Simulation summary

crystal, space group, case, method, remark, result
cubic rubidium sulphide, -, at 8 GPa, revPBE+D3(BJ), -, calculated electronic band gap 2.9 eV
AuPd2CuSn2, P-3m1, -, PET-MAD-S 1.6 (machine-learned potential), doubtful: the cell is unstable against strain in DFT, second-order elastic constant C11 145.2 GPa; second-order elastic constant C12 109.1 GPa; second-order elastic constant C13 75.59 GPa; second-order elastic constant C33 182.0 GPa; second-order elastic constant C44 3.06 GPa
ordered Sc0.25Ga0.25Al0.5N, I-4, -, GGA-PBEsol, -, K0 181 GPa
Hf2Ge, I4/mcm, +2.4% biaxial strain parallel to (001), GGA-PBE, -, volume 20 Å3/atom